Crystal  Case  Theory  Remark  log10 of the forward rate per site in s⁻¹ at 250 °C, ignoring the reverse reaction
amorphous HfO₂ with 6.7 OH/nm²  reaction Hf(NO3)4 → Hf(NO3)3* + NO3* at a full inhibitor layer of acetic acid (bound by AcOH + OH* → C2H3O2* + H2O; 6.7 per nm²), in-plane cell area 1.19 nm², pressure of the gas 10 Pa  transition-state theory on optB88-vdW//r2SCAN+rVV10  not checked against measurements; a higher saddle may lie on the way; a surface atom is drawn up, over an unknown barrier; no saddle was found; one patch of a glass that a learned potential made; the products lie above the transition state; with estimated vibrations  -7.6